[ωB97M-V//ωB97X-D3(BJ)] the gas-phase protolysis NbF5 + CH3CH2OH → Nb(CH3CH2O)F4 + HF: ratio of the Eckart tunneling-corrected to the uncorrected rate constant for the highest TS at 100 °C = 1, ratio of the Eckart tunneling-corrected to the uncorrected rate constant for the highest TS at 200 °C = 1, ratio of the Eckart tunneling-corrected to the uncorrected rate constant for the highest TS at 300 °C = 1, ratio of the Eckart tunneling-corrected to the uncorrected rate constant for the highest TS at 400 °C = 1
[ωB97M-V//ωB97X-D3(BJ)] gas-phase reaction Ta(CH₃)(OH)₂Cl₂ + H₂O → Ta(OH)₃Cl₂ + CH₄: ratio of the Eckart tunneling-corrected to the uncorrected rate constant for the highest TS at 100 °C = 2.9, ratio of the Eckart tunneling-corrected to the uncorrected rate constant for the highest TS at 200 °C = 1.9, ratio of the Eckart tunneling-corrected to the uncorrected rate constant for the highest TS at 300 °C = 1.6, ratio of the Eckart tunneling-corrected to the uncorrected rate constant for the highest TS at 400 °C = 1.4